hydrogenated a-SiC containing 42 atom % H (Si40C44H60 supercell), one H2 molecule, at one cell's lowest site, centred 2.3 Å from the nearest atom of the undisturbed glass, closest contact H to H 2.07 Å by PBE0-D3(BJ) on r²SCAN+rVV10 geometries (remark: not checked against measurements; the glass is a bond-switching model) -> dissolution energy (referenced to the free gas, negative if favorable) -0.14 eV
zinc-blende boron phosphide, B-site Be by r²SCAN -> beryllium Bader net charge at a total defect charge of 0 1.57 e, beryllium Bader net charge at a total defect charge of -1 1.57 e
aqueous equilibrium [Bi(C3H4N2)(H2O)7]³⁺ ⇌ [Bi(C3H4N2)(OH)(H2O)5]²⁺ + H2O + H⁺, ligand, in any protonation state: imidazole by ωB97M-V/SMD//B3LYP-D4 with 12 explicit outer waters (remark: this method missed its lab check; the method's mean absolute error on like measurements is 1.6 log units) -> pKa value at 25 °C 2.0, Δ_rG° at 25 °C 11.3 kJ mol⁻¹
gas-phase DEA pathway of CH3CF2 with CF2⁻ as the ionic fragment and CH3 as the neutral fragment, parent molecule: 1,1-difluoroethyl radical by ωB97M-V//ωB97X-D3(BJ) (remark: not checked against measurements) -> thermodynamic energy threshold E_thr at 0 K 2.34 eV
[Au(C3H4N2)(H2O)3]3+ in water, square planar, singlet, ligand bound by 1 ring N, protonated at ring N; ligand, in any protonation state: pyrazole by B3LYP-D4/C-PCM with no outer waters -> distance from the most positive H to its bonded O atom 0.982 Å, zero-point energy correction 398.6 kJ mol⁻¹, CN(Au) 4
Cu3Al in Pmmn, vacancy-mediated Cu self-diffusion jump, 2.56 Å jump with fractional vector -0.5, 0, -0.33, from the 4e Cu site to an equivalent one, with the a axis shorter than b by LAK + a wind-force scattering model (remark: the same calculation in r2SCAN missed its lab check) -> K (= Z*_w·ρ, j ∥ jump direction, negative along the electron flow) -69 μΩ·cm
c-CH2CH2CH2CH2CHCH/Ir(211) by rev-vdW-DF2 (remark: this method missed its lab check) -> E_ads (negative if bound) -2.09 eV, E_form using CH4 gas and H2 gas as references 3.14 eV
a-InGaZnO4 at a low density of 5.53 g/cm³, O atom (bonded to 1 In, 1 Ga and 1 Zn; 3.09 Å from the defect) at interstitial H (charge +1; as a hydroxyl; nearest metals Ga at 2.3 Å, Zn at 2.6 Å, Zn at 2.9 Å, Zn at 3.6 Å and Zn at 3.6 Å) by LAK on r²SCAN geometries (remark: such values missed their lab check; a learned potential made the glass; includes a lasting rearrangement of the glass) -> ¹⁷O NMR quadrupolar coupling parameter C_Q 4.24 MHz
p(2×1)-O/Mo(110) (0.5 ML, threefold hollow), surface Mo atom (bonded to O and 9 Mo, and to N of the adsorbate; 1.1 Å below the adsorbate-free surface's top heavy atom) beside adsorbed atomic N, coverage 0.89 per nm² by RPBE ΔSCF on r²SCAN+rVV10 geometries -> Mo 3d5/2 core-level binding energy (CLBE, Fermi-level reference, aligned to one measured peak) 227.99 eV, Mo 3d5/2 binding energy shift relative to the substrate peak 0.09 eV
hafnium nitride in Fm-3m, vacancy-assisted Mo migration, on Hf's site, paired with a vacancy of Hf, rich limits set by the pure elements or spontaneous vacancies, ignoring other compounds by r²SCAN (remark: this method missed its lab check; diffusion in real samples may be far faster) -> activation energy of diffusion with equilibrium vacancies, Hf-rich 4.85 eV, activation energy of diffusion with equilibrium vacancies, N-rich 3.97 eV
Y3Cu4Ge4 in Immm, axes a < b < c by r²SCAN -> lattice parameter a 4.184 Å, lattice parameter b 6.627 Å, c-axis length 13.878 Å
H⁺ dissociation from aqueous [Co(OH)3(H2O)]⁻ to form [Co(OH)4]²⁻ by r²SCAN-D4/SMD//B3LYP-D4 with no outer waters and a literature proton hydration energy (remark: the same calculation in ωB97M-V/SMD missed its lab check; the method's mean absolute error on like measurements is 4.0 log units) -> pKa value at 25 °C 18.0
AlH2Cp adsorbed on Al-terminated RuAl(100) by rev-vdW-DF2 -> minimum bond length from adsorbed-species aluminum to surface ruthenium 2.52 Å, d_min(Al_ads-Al_surf) 2.56 Å, minimum bond length from adsorbed-species hydrogen to surface aluminum 1.79 Å, r_max(C–C), adsorbate-internal bonds 1.45 Å, Al-C bond length of the adsorbed species 2.05 Å, Al-H bond length of the adsorbed species 1.75 Å
Nb3Au2 in I4/mmm, r2SCAN structure by HSE06 -> ballistic conductance per unit area across the (001) plane 0.427 ×10¹⁵ S/m², ballistic conductance per unit area across the (100) plane 0.632 ×10¹⁵ S/m², ballistic conductance per unit area across the (110) plane 0.622 ×10¹⁵ S/m², ballistic conductance per unit area across the (101) plane 0.626 ×10¹⁵ S/m², ballistic conductance per unit area across the (111) plane 0.620 ×10¹⁵ S/m²
parallel bilayer of HfS2 on H-MoTe2 in AbA CaB stacking, sites lettered from the bottom, anions in capitals, strained to a common lattice by LDA (remark: not checked against measurements; rough, as the gap is nearly or fully closed) -> absolute VBM position (referenced to the vacuum above) -5.528 eV, conduction band edge with respect to the vacuum level above the slab -5.547 eV
gas-phase dissociative electron attachment e⁻ + Ga(NEtMe)2 → Ga(NEtMe) + NEtMe⁻ by PBE0-D3(BJ)//ωB97X-D3(BJ) (remark: not checked against measurements) -> thermodynamic energy threshold E_thr at 0 K 0.48 eV
amorphous oxide with a metal composition of In:Ga:Zn = 3:1:2, In atom (neighbours O at 2.12, 2.12, 2.20 and 2.20 Å; H at 1.84 Å; nearest metal Ga at 3.19 Å; 1.84 Å from the defect) at an O vacancy holding two H (charge +2; as one H on metal and a hydroxyl; the missing O was bonded to 2 In, 1 Ga and 1 Zn; nearest metals In at 2.0 Å, In at 2.2 Å, Ga at 2.2 Å, Zn at 2.9 Å and Ga at 3.4 Å) by HSE06 on r²SCAN geometries (remark: such values missed their lab check, which had only other elements; a learned potential made the glass) -> ¹¹⁵In quadrupolar coupling constant C_Q -169 MHz, η (EFG) 0.52
Si(100) 2×1 with both atoms of every dimer bearing one H, etch step (*O)(*Si)(*SiH)SiF + HF(g) + H2O(g) → (*O)(*Si)SiF2 + *SiH2 + H2O(g) (HF breaking the Si-Si dimer bond, with H2O as the proton's relay; O inserted in one of its back bonds), 1.18 nm² cell by r²SCAN+rVV10 -> ZPVE correction to the activation barrier from the adsorbed state -0.02 eV, ΔZPE‡ (separated reactants → TS) 0.16 eV, ZPE correction to the coadsorption energy of the two reactant molecules before reaction 0.18 eV, zero-point energy correction to the reaction energy, from separated reactants to separated products 0.04 eV
the gas-phase dissociative electron attachment e⁻ + AlCl(NHMe) → Al(NHMe) + Cl⁻ by PBE0-D3(BJ)//ωB97X-D3(BJ) (remark: not checked against measurements) -> thermodynamic energy threshold E_thr at 0 K -0.07 eV
wurtzite Al0.75Sc0.25N alloyed with La at 16.7% of the cation sites, stress-free, one quasi-random Al28Sc12La8N48 cell, lowest unconstrained path found for polarization reversal in 48 formula units by r²SCAN+rVV10 -> volume per cation site (TS) 26.12 Å^3, transition-state c/a ratio 1.582, calculated bandgap (at the transition state) 2.40 eV
the gas-phase dissociative electron attachment e⁻ + Rh(Me-amd)2 → Rh(Me-amd) + Me-amd⁻, Me-amd: N,N'-dimethylacetamidinato by r²SCAN-D4//ωB97X-D3(BJ) (remark: not checked against measurements; a ground state's spin is unsure) -> thermodynamic energy threshold E_thr at 0 K 2.55 eV
tetragonal (P42/nmc) Hf0.25Zr0.75O2 with uncompensated O vacancies on 1.56% of the O sites, stress-free, one quasi-random Zr24Hf8O63 cell by r²SCAN+rVV10 -> effective CN of Hf 6.6, mean Hf bond length 2.141 Å, effective CN of Zr 6.6, mean Zr bond length 2.155 Å, effective CN of O 3.3, mean O bond length 2.151 Å
3C-silicon carbide, C-site Cd by r²SCAN with HSE06 band edges (remark: a lower state may be missing; an unsure finite-size correction) -> (3+/2+) level relative to the valence band maximum 1.15 eV, (3+/2+) level's depth below the conduction band minimum 1.08 eV
amorphous In-Ga-Zn oxide (In:Ga:Zn = 5:1:6), O atom (bonded to 1 In and 3 Zn at 1.97 to 2.13 Å), defect-free, quenched sample 4 by r²SCAN with semicore states (remark: such values missed their lab check; a learned potential made the glass) -> ¹⁷O NMR quadrupolar coupling parameter C_Q 3.01 MHz
the gas-phase ligand exchange TiCl4 + SiH2Cl2 → TiHCl3 + SiHCl3 by transition-state theory with Eckart tunneling on CCSD(T)//ωB97X-D3(BJ) (remark: not checked against measurements; part of the path wasn't followed, so the barrier may be higher; its basis overbinds saddles with such heavy atoms, so the barrier is probably too low) -> log10 of the bimolecular rate constant in cm³/(molecule·s) at 100 °C (high-pressure limit) -30.7, log10 of the bimolecular rate constant in cm³/(molecule·s) at 200 °C (high-pressure limit) -27.3, log10 of the bimolecular rate constant in cm³/(molecule·s) at 300 °C (high-pressure limit) -25.1, log10 of the bimolecular rate constant in cm³/(molecule·s) at 400 °C (high-pressure limit) -23.5
sinoite (disilicon dinitride oxide), N monovacancy, charge -2, spin 1/2, about C1 symmetry, nucleus: Si with 1 O at 1.63 Å and 3 N at 1.72 to 1.74 Å, 5.13 Å from the atom with the most spin by PBEsol on HSE06 geometries -> Voronoi atomic spin population ρ 0.012 electrons
gas-phase F-loss channel [BFBr]⁺ → [BBr]⁺ + F by ωB97M-V//ωB97X-D3(BJ) (remark: not checked against measurements) -> ΔE_diss(0 K) 7.53 eV
aqueous [Ni(H2O)6]²⁺, octahedral, triplet by ωB97M-V/SMD//B3LYP-D4 with no outer waters -> IAO charge on Ni 1.42 e, mean net charge per inner-sphere water molecule in the intrinsic atomic orbital basis 0.10 e, IAO charge on the most positive H 0.436 e, electron spin population at the nickel centre 1.78
gaseous Y(dmamp)3, dmamp: 1-dimethylamino-2-methyl-2-propoxo by PBE0-D3(BJ) -> shortest center-to-ligand Y-O distance 2.115 Å, maximum Y-O distance between the central atom and its ligands 2.139 Å, shortest center-to-ligand Y-N distance 2.514 Å, maximum Y-N distance between the central atom and its ligands 2.682 Å, q_IAO of the central Y 1.29 e, QTAIM charge on the central Y 2.21 e
perovskite LaScO3, (111) film at +2% biaxial strain, space group P21/c, pseudocubic axes a ≤ b ≤ c by PBEsol on r²SCAN+rVV10 geometries (remark: not checked against measurements) -> mean O Born charge Z* parallel to a -2.79 e, avg. O Born effective charge (BEC, bb component) -2.79 e, average c-axis Born charge of oxygen -2.65 e
B/P co-doped amorphous silica (3 B and 2 P per 14 Si, Si28B6P4O75 supercell), reaction B-O + HCl → B-Cl + H-O of one molecule with one B-O bond, at one 1.35 Å bond picked for a low product, with the attacked B bonded to 3 O, and the leaving O to 1 B and 1 Si at an angle of 134° to the bond by r²SCAN+rVV10 (remark: the glass is a bond-switching model) -> ZPE correction to the energy of the reactant complex (relative to the isolated molecule and pristine glass) 0.07 eV
scandium monosilicide in Cmcm, C interstitial by LAK + defect scattering theory (remark: not checked against measurements) -> isotropic average of the dilute-limit defect resistivity per at.% 35.7 μΩ cm per at.%